First-principles data

- clean Al(100) surface after uptake of 0.8 S atoms/nm², reaction 1/2 S2(g) → S(surface), 1.27 nm² cell: r²SCAN+rVV10 (remark: this method missed its lab check) ΔEr averaged over coverage from 0 to this value -2.42 eV
- GaN(0001) (0.75 ML NH2 and 0.25 ML NH3 filling the Ga top sites) + 7.6 HCl adsorbed per nm², 1.05 nm² cell: r²SCAN+rVV10 (remark: a rebuilt layer, which a real surface needn't reach; from a provisional projection; the polar slab has an unscreened field) arithmetic mean of the H-N ICOHP over added H atoms bonded to 1 N -8.87 eV, ⟨ICOBI⟩(H–N), added H, CN_N = 1 0.82
- a-In-Zn-O (cation ratio In:Zn = 5:1), O atom (neighbours In at 2.00 Å (which has 4 O), In at 2.03 Å (5 O), In at 2.19 Å (5 O); 3.04 Å from the defect) at an O vacancy (charge +2; the missing O was bonded to 1 In and 2 Zn; nearest metals In at 2.4 Å, Zn at 2.4 Å, Zn at 2.7 Å, In at 3.6 Å and In at 3.7 Å), 1 eV broadening, energy scale calibrated to ZnO's measured peak: r²SCAN with half a core hole (remark: not checked against measurements; a learned potential made the glass) cross section at the 1st of 4 maxima in the O K-edge NEXAFS spectrum 0.91 Mb, O K-edge XAS peak cross-section (peak 2 of 4) 0.68 Mb, σ_peak (O K-edge XAS, peak 3 of 4) 0.65 Mb, O K-edge XAS intensity at the top of peak 4 of 4 (as a cross section) 0.46 Mb
- N diffusion along the coincidence interface of Mo(110) with N-terminated wurtzite AlN(000-1), matched at 6:5 surface cells, rotated by 19.5°, AlN strained by 1.4% and -0.6%: PBEsol (remark: the same calculation in r2SCAN missed its lab check; an idealized interface) ΔE for moving the solute from its most stable bulk Mo site to the segregation site (negative = downhill) -1.42 eV
- amorphous In-Ga-Zn oxide (In:Ga:Zn = 1:3:6), O atom (neighbours Zn at 1.92 Å (which has 4 O), Zn at 1.92 Å (4 O), Zn at 1.96 Å (4 O), In at 2.15 Å (6 O); 2.64 Å from the defect) at an O vacancy (charge +2; the missing O was bonded to 1 Ga and 2 Zn; nearest metals Zn at 2.3 Å, Zn at 2.4 Å, Ga at 2.5 Å, Zn at 2.9 Å and Ga at 3.0 Å): r²SCAN (remark: such values missed their lab check; a learned potential made the glass) ¹⁷O quadrupolar coupling constant C_Q 1.87 MHz, EFG asymmetry parameter η 0.33
- zinc blende Al0.75Sc0.25N co-doped with 4.17% Mg and 4.17% Si on the cation sites, stress-free, one quasi-random Al32Sc12Si2Mg2N48 cell: r²SCAN+rVV10 Al effective coordination number 4.0, average bond distance of Al to its bonded neighbors 1.907 Å, Sc effective coordination number 4.0, average bond distance of Sc to its bonded neighbors 2.060 Å, Mg effective coordination number 4.0, average bond distance of Mg to its bonded neighbors 2.042 Å
- reaction CoI* → Co* + I* on the Co/Si-terminated CoSi2(110) surface: rev-vdW-DF2 (remark: this method missed its lab check) activation energy from the adsorbed reactant 0.27 eV
- NH3 at an sulfur site in freestanding monolayer 2H-WS2: r²SCAN+rVV10 (remark: such values missed their lab check) E(2+/+) - E_VBM -0.62 eV, E_CBM - E(2+/+) 2.59 eV, (+2/+1) transition level referenced to vacuum -6.57 eV
- Mo3Al (Pm-3n, no. 223), vacancy-mediated migration of Na, on Mo's site, paired with a vacancy of Mo, rich limits set by the pure elements or spontaneous vacancies, ignoring other compounds: optB86b-vdW on r²SCAN geometries (remark: the same calculation in r2SCAN missed its lab check; an upper bound; diffusion in real samples may be far faster) diffusion activation energy at the equilibrium vacancy concentration under Mo-rich conditions 5.60 eV, diffusion activation energy at the equilibrium vacancy concentration under Al-rich conditions 5.30 eV
- La2Si2O7 in non-crystalline form, reaction La-O + H2S → La-SH + H-O of one molecule with one La-O bond, at one 2.41 Å bond picked for a low transition state, with the attacked La bonded to 7 O, and the leaving O to 1 Si and 2 La at angles of 97° and 121° to the bond: transition-state theory on r²SCAN+rVV10 (remark: not checked against measurements; a learned potential made the glass; other bonds change too; the search is unsure in glasses with a metal; includes the molecule's move from another atom, where it may react more easily; the attacked bond doesn't fully break; no tunnelling or back reaction) log10 of the reaction rate constant k in s⁻¹ at 400 °C, starting from the molecular precursor state beside the bond 12.1, log10 of the reaction rate constant k in s⁻¹ at 900 °C, starting from the molecular precursor state beside the bond 12.3
- reaction Al(N(CH3)2)(acac)* → Al(N(CH3)2)* + acac* on Al/Cu-terminated η2-CuAl(001) (axes b < c < a), acac: acetylacetonate: RPBE//rev-vdW-DF2 activation energy from the adsorbed reactant 1.57 eV
- alpha-Al2O3 (R-3c), Co on Al's site, charge +1, spin 1/2, about C3 symmetry, nucleus: O with 3 Al at 1.88 to 2.01 Å and 1 Co at 1.90 Å, 1.9 Å from the atom with the most spin, mean of 3 alike: r²SCAN on HSE06 geometries (remark: in a test radical the isotropic part was over 25% off the all-electron value) ¹⁷O isotropic hyperfine coupling constant 1.10 MHz, ¹⁷O anisotropic hfi parameter (A∥ − a)/2 3.73 MHz
- the reaction Ru(acac)3* → Ru(CH3C(O)CHC(CH2)O)(acac)2* + H* on Ru(0001) precovered with 5.7 CO per nm², 1.59 nm² cell, acac: acetylacetonate: rev-vdW-DF2 carbon-hydrogen distance in the activated complex (bond being broken) 1.51 Å, transition-state imaginary-mode wavenumber with immobile slab atoms, sign dropped 921 1/cm, total net Bader charge of the adsorbed species in the TS geometry -0.55 e, zero-point energy correction to the forward activation energy -0.13 eV
- amorphous oxide with a metal composition of In:Ga:Zn = 4:1:1, O atom (neighbours Zn at 1.91 Å (which has 4 O), In at 2.07 Å (5 O), In at 2.15 Å (4 O); 3.46 Å from the defect) at an O vacancy (charge 0; the missing O was bonded to 3 In and 1 Zn; nearest metals In at 1.9 Å, In at 2.2 Å, Zn at 2.5 Å, In at 2.6 Å and Ga at 3.2 Å): LAK on r²SCAN geometries (remark: such values missed their lab check; a learned potential made the glass) ¹⁷O quadrupolar coupling constant C_Q 4.45 MHz, EFG asymmetry parameter η 0.31
- c-Si, nearest-neighbor Ni_i–S_Si pair, charge +1, spin 1/2, about C1 symmetry, nucleus: Si with 4 Si at 2.34 to 2.36 Å, 7.01 Å from the atom with the most spin: DD-PBE0 on HSE06 geometries (remark: the isotropic part lacks core polarization) ²⁹Si isotropic hyperfine coupling constant -14.9 MHz, anisotropic HF interaction constant b for ²⁹Si (defined by A∥ = a + 2b) -0.71 MHz
- amorphous indium gallium oxide (1:5 In:Ga) with one O replaced by N, at an O site originally bonded to Ga at 1.86 Å, Ga at 1.89 Å, In at 2.08 Å: HSE06 (remark: a learned potential made the glass; not checked against measurements, and a related check on crystals missed; a single hole may be bound too weakly; one site in one model) E_CBM - E(0/-) 1.04 eV, E(0/-) - E_VBM 2.20 eV
- amorphous oxide with a metal composition of In:Ga:Zn = 5:1:3, In atom (bonded to 6 O; 3.94 Å from the defect) at an O vacancy with one H 3.0 Å away (charge -1; as H on metal; the missing O was bonded to 1 Ga and 2 Zn; the metals nearest to the vacant site are Ga at 1.6 Å, Zn at 1.7 Å, Zn at 2.0 Å, Zn at 3.0 Å and Zn at 3.2 Å): HSE06 on r²SCAN geometries (remark: such values missed their lab check, which had only other elements; a learned potential made the glass; it may ionize in a larger cell; metals trap two of the electrons, and in HSE06 such forms are almost never as stable as charge +1; the sign means little, as η is near 1) C_Q(¹¹⁵In) 208 MHz
- (0001) face of beta-Si3N4 carrying 6.0 OH and 6.0 NH groups per square nanometer, etch step (*N)Si(OH)3 + H2O(g) + H2O(g) → *NH + H2O(g) + Si(OH)4(g) (H2O breaking the last Si-N back bond, with a second H2O as the proton's relay; once the site has reacted with 2 H2O), 1.50 nm² cell: r²SCAN+rVV10 (remark: the reference surface relaxed to a lower form; the surface is metastable, as it has a lower form) lower limit for the imaginary reaction-coordinate frequency of the activated complex 986 1/cm
- oxygen vacancy near the a-Al2O3/β-Ga2O3(-201) interface, 0.8 Å into the β-Ga2O3 from interface 2, total charge +1, reaction: H in the O vacancy → the vacancy + H on a nearby anion: r²SCAN (remark: one path at one site in one model; not checked against measurements) forward energy barrier 1.83 eV, reverse activation energy 1.26 eV, reaction energy 0.58 eV
- gas-phase ligand exchange MoO2(acac)2 + BCl3 → MoO2(acac)Cl + BCl2OC(CH3)(CHC(CH3)(O)), acac: acetylacetonate: transition-state theory with Eckart tunneling on r²SCAN-D4//ωB97X-D3(BJ) (remark: not checked against measurements; part of the path wasn't followed, so the barrier may be higher) log10 k at 100 °C (high-pressure limit, k in cm³ molecule⁻¹ s⁻¹) -20.5, log10 k at 200 °C (high-pressure limit, k in cm³ molecule⁻¹ s⁻¹) -19.4, log10 k at 300 °C (high-pressure limit, k in cm³ molecule⁻¹ s⁻¹) -18.7, log10 k at 400 °C (high-pressure limit, k in cm³ molecule⁻¹ s⁻¹) -18.2
- Si0.5Ge0.5(100)-(2×1):H (one H per dimer atom), etch step (*Ge)2(*SiH)Ge• + NF3(g) → (*Ge)2(*SiH)GeF + NF2(g) (the dangling bond taking F from NF3), 1.22 nm² cell: rev-vdW-DF2//r²SCAN+rVV10 (remark: not checked against measurements; one random arrangement of the alloy) pre-reaction adsorption energy (negative = favorable) -0.15 eV, reaction energy from separated reactants to separated products -2.08 eV, energy of the adsorbed products relative to the separated reactants -2.23 eV, energy required to desorb the volatile reaction product 0.16 eV
- OsAl (Pm-3m), free-standing 0.8 nm diameter [110] nanowire, 16 atoms per repeat, as Al8Os8, 300 K, current along the wire: RPBE on rescaled r²SCAN geometries (remark: not checked against measurements; partly reconstructed from the ideal cut; functionals differ widely on its moments; its moments gain little, and may vanish with more k-points) conductance in the ballistic limit 4.52 G₀, ballistic conductance per unit area 0.673 ×10¹⁵ S/m², ballistic G/A as a fraction of the bulk value 0.505, conductivity ratio σ/σ_bulk assuming equal, constant relaxation times 0.263, relative contribution of the majority spin channel to the total ballistic conductance 42 %
- amorphous Ga-Zn oxide (Ga:Zn = 2:1), Ga atom (bonded to 4 O; 3.56 Å from the defect) at an O vacancy with one H 2.6 Å away (charge -1; as H on metal; the missing O was bonded to 3 Ga; the metals nearest to the vacant site are Ga at 1.4 Å, Ga at 1.6 Å, Ga at 2.2 Å, Ga at 3.4 Å and Zn at 3.4 Å): LAK on r²SCAN geometries (remark: such values missed their lab check; a learned potential made the glass; metals trap two of the electrons) ⁷¹Ga QCC (C_Q) -9.1 MHz
- reaction (CH3)2NNH2* → CH3N(CH2)NH2* + H* on Ir(111) precovered with 1.9 hfac per nm², 1.61 nm² cell, hfac: hexafluoroacetylacetonate: harmonic transition-state theory on RPBE//rev-vdW-DF2 (remark: may be too fast, as any rise to the separated fragments isn't counted) log₁₀ of the forward rate constant kf (s⁻¹) at 200 °C 4.8, log₁₀ of the forward rate constant kf (s⁻¹) at 300 °C 6.2, log₁₀ of the forward rate constant kf (s⁻¹) at 400 °C 7.2